First-principles data

PET-OMat-S+D3(BJ) (machine-learned potential) gives ordered Al0.5Ga0.5N (space group No. 156) (4:4 superlattice) a cell volume per atom of 11.0 Å³ per atom.

DFT (r2SCAN) gives lime (CaO) ((111) in-plane biaxial strain of -1%) a strain energy Es of 2.430 meV/atom and an average of the two in-plane principal stresses (tension taken as positive) of -2.568 GPa.

DFT (r2SCAN) gives Zn2Ga3InO8 (space group No. 166) a mass per unit volume of 6.339 g/cm³, an average nearest-neighbour interatomic distance of 2.000 Å, a cell parameter a of 5.946 Å, a unit cell dimension c of 14.96 Å and a ⟨dNN⟩ (In site, 6-fold coordination) of 2.133 Å.

TM predicts that Zr2VAl3 (space group No. 166) (-2.4% uniaxial deformation along [0001]) has a mean density of states in a window of roughly ±0.2 eV centred on EF of 0.917 states/eV per atom, a degree of spin polarisation around EF of -8.02 % and a largest local spin magnetic moment μ_spin of 0.407 μB.

PET-OMAD-S (machine-learned potential) gives SrMoO4 (space group No. 11) a maximum zone-centre vibrational frequency of the computational cell of 899.5 cm⁻¹.

DFT (r2SCAN) predicts that Cs5H3F2 (space group No. 12) ((001) in-plane biaxial strain of +1.2%) has a calculated E_gap of 3.26 eV.

DFT (r2SCAN) gives WPt (space group No. 129) a cell parameter a of 2.744 Å, a unit cell dimension c of 8.246 Å, a mass per unit volume of 20.27 g/cm³ and an average nearest-neighbour interatomic distance of 2.723 Å.

hybrid DFT (HSE06) gives ordered Sr0.75Ca0.25Se2 (space group No. 3) (+1.6% uniaxial deformation along [001]) a calculated E_gap of 1.45 eV.

B3LYP predicts that HgCd3S3Se (space group No. 160) has a min. optical phonon freq. at Γ (imag. as negative) of 25.91 cm⁻¹.

DFT (r2SCAN) gives Ba2TcH7 (space group No. 8) (sheared by +4.5% between the [001] and [010] axes) (remark: doubtful: the cell may not be fully relaxed; without LO-TO splitting) a highest optical phonon frequency at Γ of 1942 cm⁻¹.

DFT (PBEsol) gives Rb5NaS2Te (space group P4/mmm) an incompressibility of 13 GPa.

PET-OMat-S (machine-learned potential) gives HfTiCu (space group No. 107) (+3% uniaxial deformation along [100]) a min. optical phonon freq. at Γ (imag. as negative) of 131.5 cm⁻¹.